First-principles data

r²SCAN+rVV10 run on clean Si(001)-(2×1) under +3.0% biaxial strain, reaction Te (adatom) + Si (top layer) → Te (top layer) + Si (adatom) (incorporation of an adatom), 2.51 nm² surface cell finished: mean length of the Te atom's bonds to the host (as an adatom) = 2.53 Å